First-principles data

| Compound | Symmetry | Theory | ΔEf [eV per atom] | observed |
|---|---|---|---|---|
| Ga5LuPt | P4/mmm | DFT-r2SCAN | -0.56 | - |
| wurtzite zinc(II) oxide | P6_3mc | DFT-r2SCAN | -1.64 | formation enthalpy -348.28 kJ/mol (zincite, 298 K) |
| HgC2NH8Br3 | P2_1/m | r2SCAN+rVV10 | -0.40 | - |
| HfZr3C2 | R-3m | DFT-r2SCAN | -0.75 | - |